Compound  Space group  System  Functional  N(E) within ~0.2 eV of EF [states/eV per atom]
Sc2RuGeSi  No. 12  (010) surface plane, 4.0 Å thick film  GGA-PBEsol  0.961
BaGa2Ge2  I4/mmm  (100) surface, 17.8 Å film  r²SCAN  0.355